According to r2SCAN, an O atom (bonded to 1 In and 3 Zn; 3.81 Å from the defect) at an O vacancy (charge +2; the missing O was bonded to 1 Ga and 2 Zn; nearest metals Zn at 1.9 Å, Ga at 2.1 Å, Zn at 2.6 Å, Zn at 2.8 Å and Zn at 3.3 Å) in InGaZnO₄ in the amorphous state (remark: not checked against measurements; a learned potential made the glass; without the cell's charged background, about 0.2 eV higher per unit of positive charge; with the core hole its sign may differ) has an O 1s binding energy shift without final-state effects, relative to the O average in the defect-free film of -0.20 eV and an O 1s binding energy shift in the initial-state approximation, relative to the same atom without the defect of -0.41 eV.